Computed values

Calculations on TiMo2Al2 (P4/mbm) (-1.2% biaxial strain in the (110) plane) with PET-OMat-S (machine-learned potential) yield an elastic strain energy of 4.873 meV atom⁻¹ and a mean in-plane stress (negative in compression) of -4.193 GPa.